DFT results

Formula; Case; Method; Remark; Result
bare rutile GeO2(110); ordered monolayer of the amine C18H39N (R-NH2 → RNH2*, R = octadecyl), 2.8 molecules per nm², 1 per cell; BEEF-vdW on rev-vdW-DF2 geometries; "not checked against measurements; sensitive to the slab's thickness"; per-molecule reaction energy ΔEr (from the uncoated surface and gaseous reactant, ΔEr < 0 favorable) -2.50 eV
wurtzite GaN with Lu on 33.3% of the cation sites; (0001) film at +2% biaxial strain, one quasi-random Ga32Lu16N48 cell; DFT (LDA); not checked against measurements; squared thickness-mode coupling factor k_t² 18.4 %